{"compound": "OsAl", "space_group": "Pm-3m, no. 221", "method": "EV93", "density of states within about 0.2 eV of the Fermi level [states/eV per atom]": 0.641, "mean Fermi velocity [10⁵ m/s]": 7.004}
{"compound": "La3PSe2", "space_group": "C2/m, no. 12", "system": "(010) facet, 19.1 Å film", "method": "PBEsol", "density of states within about 0.2 eV of the Fermi level [states/eV per atom]": 0.488}